{"formula": "α-cristobalite SiO2(101) with 4.9 single silanols per nm²", "case": "surface O atom (bonded to Si, and to Mo of the adsorbate; 0.4 Å below the adsorbate-free surface's top heavy atom) beside the adsorbed product of the step O-Mo(NtBu)2(NMe2)* + H2S → O-Mo(NtBu)2(SH)* + HNMe2 (earlier: Mo(NtBu)2(NMe2)2 binds at O-H and loses NMe2 as HNMe2), coverage 0.61 per nm²", "xc": "r2SCAN+rVV10", "remark": "the product may have lower forms", "O–Si bond length [Å]": 1.60, "O–Mo bond length to the adsorbate [Å]": 1.91}